Calculations on CdAl4P4Te (R3m) (uniaxial strain ε = +2% along [11-20]) with SevenNet-0 (machine-learned potential) yield an energy relative to the unstrained cell of 2.167 meV/atom and a uniaxial stress, positive in tension of 1.528 GPa.